Computed values

* triclinic SiGeN<sub>2</sub>O (P1), biaxially strained by -0.75% in the (001) plane: r²SCAN lowest Γ-point phonon frequency excluding acoustic modes (imaginary reported as negative) 151.6 cm^-1